Computed values

At the HSE level, orthorhombic Al₂TaC₂ (Immm) (P = 1.5 GPa) shows a density of electronic states g(E) within roughly 0.2 eV on either side of the Fermi level of 0.244 states/eV per atom. According to r2SCAN+rVV10, W3Ag2Ni (P4/mmm) (on the lattice of W3Ir2Ni) has a density of electronic states g(E) within roughly 0.2 eV on either side of the Fermi level of 0.938 states/eV per atom. At the WC level, tetragonal Sc₅CN₄ (I4/m) shows a density of electronic states g(E) within roughly 0.2 eV on either side of the Fermi level of 0.307 states/eV per atom. At the GGA-PBEsol level, monoclinic TiCrPd₄ (C2/m) (remark: not the ground state) shows a density of electronic states g(E) within roughly 0.2 eV on either side of the Fermi level of 0.750 states/eV per atom, a near-E_F spin polarization of 7.12 %, a Hill shear modulus of 69.72 GPa, a Young's modulus (Voigt–Reuss–Hill average) of 185.2 GPa, a highest spin moment of any atom of 2.523 Bohr magnetons and a Poisson's ratio (Hill) of 0.328. According to GGA-PBEsol, rhombohedral Nb₅CN₄ (R3̄m) (P = 15 GPa) has a density of electronic states g(E) within roughly 0.2 eV on either side of the Fermi level of 0.414 states/eV per atom. According to r²SCAN, tetragonal LaCoSiP (P4/nmm) has a density of electronic states g(E) within roughly 0.2 eV on either side of the Fermi level of 0.409 states/eV per atom, a near-E_F spin polarization of 21.21 %, a Hill shear modulus of 54.20 GPa, a Young's modulus (Voigt–Reuss–Hill average) of 137.0 GPa, an elastic stiffness constant C11 of 192.5 GPa and an elastic stiffness constant C12 of 56.70 GPa. At the HSE level, rhombohedral Hf₂In₂C (R3̄m) (-1.5% (0001) biaxial strain) shows a density of electronic states g(E) within roughly 0.2 eV on either side of the Fermi level of 0.298 states/eV per atom, a strain energy per atom of 7.429 meV per atom and a mean biaxial stress (tension positive) of -4.165 GPa. At the optB88-vdW level, tetragonal PdAu₄Ag₃ (I4/mmm) (+2.4% biaxial strain parallel to (001), zero out-of-plane strain) shows a density of electronic states g(E) within roughly 0.2 eV on either side of the Fermi level of 0.311 states/eV per atom. According to HSE, cubic Zn₄P (Pm3̄m) has a density of electronic states g(E) within roughly 0.2 eV on either side of the Fermi level of 0.315 states/eV per atom. According to r²SCAN, Ta3W2Nb3 (Imm2) (at 12 GPa) has a density of electronic states g(E) within roughly 0.2 eV on either side of the Fermi level of 0.957 states/eV per atom. At the r²SCAN level, tetragonal In₄N₂AsSb (P4̄m2) (+1.5% [100] uniaxial strain, lateral dimensions fixed) shows a density of electronic states g(E) within roughly 0.2 eV on either side of the Fermi level of 0.234 states/eV per atom, a strain energy per atom of 1.366 meV per atom and a uniaxial stress (tension positive) of 1.506 GPa. At the GGA-PBEsol level, monoclinic Ni₃Cu₇ (C2/m) (+2% (010) biaxial strain) shows a density of electronic states g(E) within roughly 0.2 eV on either side of the Fermi level of 0.629 states/eV per atom, a strain energy per atom of 4.024 meV per atom and a mean biaxial stress (tension positive) of 2.784 GPa. At the r2SCAN+D3(BJ) level, trigonal NbSn₂S₂Se₄ (P3m1) (+2.4% (0001) biaxial strain) shows a density of electronic states g(E) within roughly 0.2 eV on either side of the Fermi level of 0.576 states/eV per atom and a mean biaxial stress (tension positive) of 3.035 GPa. According to GGA-PBEsol, cubic Sc₆In₂N (Fm3̄m) (-1.5% (111) biaxial strain) has a density of electronic states g(E) within roughly 0.2 eV on either side of the Fermi level of 0.858 states/eV per atom, a strain energy per atom of 5.577 meV per atom and a mean biaxial stress (tension positive) of -3.066 GPa. According to rev-vdW-DF2, monoclinic InAg₂Sn₄ (C2/m) (at the lattice parameters of PdAg₂Sn₄) has a density of electronic states g(E) within roughly 0.2 eV on either side of the Fermi level of 0.424 states/eV per atom. According to DFT-LDA, orthorhombic Co₂PtPdNi₄ (Pmm2) has a density of electronic states g(E) within roughly 0.2 eV on either side of the Fermi level of 1.536 states/eV per atom, a near-E_F spin polarization of -74.95 % and a highest spin moment of any atom of 1.767 Bohr magnetons. At the r²SCAN level, Ti2NbSiGe5 (C2) (at 2 GPa) shows a density of electronic states g(E) within roughly 0.2 eV on either side of the Fermi level of 0.309 states/eV per atom. At the r²SCAN level, hexagonal Zr₂InN (P6₃/mmc) (under uniaxial strain of -0.5% in the [0001] direction) shows a density of electronic states g(E) within roughly 0.2 eV on either side of the Fermi level of 0.406 states/eV per atom, a strain energy per atom of 0.201 meV per atom and a uniaxial stress (tension positive) of -0.864 GPa. According to GGA-PBEsol, rhombohedral YPd₂Zn (R3̄m) has a density of electronic states g(E) within roughly 0.2 eV on either side of the Fermi level of 0.497 states/eV per atom, an average Fermi velocity of 5.761 10⁵ m/s and a total energy with respect to the Pmma structure of -64.47 meV per atom. According to r²SCAN, orthorhombic Sr₄In₃Al (Pmm2) (shear strain of +3.6% between the [100] and [001] directions) has a density of electronic states g(E) within roughly 0.2 eV on either side of the Fermi level of 0.521 states/eV per atom, a strain energy per atom of 1.691 meV per atom and a stress in shear of 0.448 GPa. At the r²SCAN level, rhombohedral CrTi₂HfN₄ (R3m) (P = 2 GPa) shows a density of electronic states g(E) within roughly 0.2 eV on either side of the Fermi level of 0.302 states/eV per atom, a near-E_F spin polarization of -15.70 % and a highest spin moment of any atom of 2.586 Bohr magnetons. At the OFR2 level, tetragonal OsSn₂ (I4/mcm) (+3% [100] uniaxial strain, lateral dimensions fixed) shows a density of electronic states g(E) within roughly 0.2 eV on either side of the Fermi level of 0.830 states/eV per atom. At the WC level, tetragonal HfSc₂Cu (P4/mmm) shows a density of electronic states g(E) within roughly 0.2 eV on either side of the Fermi level of 1.064 states/eV per atom. At the DFT-LDA level, rhombohedral ScCoF₆ (R3̄) (remark: doubtful: the average over energy may be far from the value at the Fermi level itself, and can even change the other way) shows a density of electronic states g(E) within roughly 0.2 eV on either side of the Fermi level of 0.913 states/eV per atom. At the rSCAN level, hexagonal Zr₄TlCdC₂ (P6̄m2) shows a density of electronic states g(E) within roughly 0.2 eV on either side of the Fermi level of 0.515 states/eV per atom. According to GGA-PBEsol, TiSiGe (Amm2) has a density of electronic states g(E) within roughly 0.2 eV on either side of the Fermi level of 0.275 states/eV per atom. At the AM05+SOC level, trigonal CsMoSO₆ (P312) shows a density of electronic states g(E) within roughly 0.2 eV on either side of the Fermi level of 0.256 states/eV per atom, a highest spin moment of any atom of 0.294 Bohr magnetons and a maximum absolute site-resolved orbital moment m_orb of 0.002 Bohr magnetons. According to LDA (VWN)+SOC, rock-salt TaC (Fm3̄m) has a density of electronic states g(E) within roughly 0.2 eV on either side of the Fermi level of 0.325 states/eV per atom and an average Fermi velocity of 9.199 10⁵ m/s. At the HSE level, orthorhombic Pd₃Au₂AgPb₂ (Amm2) shows a density of electronic states g(E) within roughly 0.2 eV on either side of the Fermi level of 0.332 states/eV per atom. At the r²SCAN level, tetragonal Mn₂FeCoC₄ (I4̄) (at the lattice parameters of Mn₂FeCoN₄) shows a density of electronic states g(E) within roughly 0.2 eV on either side of the Fermi level of 0.544 states/eV per atom, a near-E_F spin polarization of 3.68 % and a highest spin moment of any atom of 1.285 Bohr magnetons. At the AM05 level, tetragonal WNi₄ (I4/m) (+3% (110) biaxial strain) shows a density of electronic states g(E) within roughly 0.2 eV on either side of the Fermi level of 0.981 states/eV per atom. At the GGA-PBEsol level, In3Te2S2 (C2/m) shows a density of electronic states g(E) within roughly 0.2 eV on either side of the Fermi level of 0.196 states/eV per atom.